Mg$_2$SiSe$_6$S [#146] by PBE+D3(BJ) (remark: doubtful) => orientationally averaged effective hole mass (harmonic average) 1.023 mₑ
Zn$_4$MgO$_5$(100) slab [#82], 14.4 Å slab by GGA-PBEsol => average nearest-neighbour interatomic distance 1.938 Å, slab thickness between the outermost nuclei 13.53 Å, minimum atomic pair distance r$_{min}$ 1.874 Å
δ′-Ti2N [I41/amd], (001) surface, 4.4 Å film by GGA-PBEsol => workfunction 3.37 eV
orthorhombic chromium monoarsenide(100) slab, 5.6 Å slab by CHGNet 0.3.0 (machine-learned potential) (remark: doubtful: the cells may differ in a second way, such as a distortion that only some of them made, so their differences needn't come from the stated change) => surface energy γ 0.83 J m⁻²
aluminum(III) oxide (Al$_2$O$_3$) [#160], (11-20) slab, 6.1 Å slab by HSE06@PBE => electron affinity χ 2.39 eV; vs observed: Al2O3 (phase not stated): electron affinity = 1.92 eV
GeSi$_2$ [#156], gallium dopant on a silicon site (next to 3 Ge and 1 Si), 1 in every 16 substituted by GGA-PBEsol => substitutional energy 0.37 eV
Ga$_2$InAs$_3$(010) slab [#44], 18.7 Å slab by HSE03 => calculated bandgap 1.13 eV
HfSi$_2$C$_3$ [#36] by GGA-PBEsol => formation energy per atom -0.20 eV per atom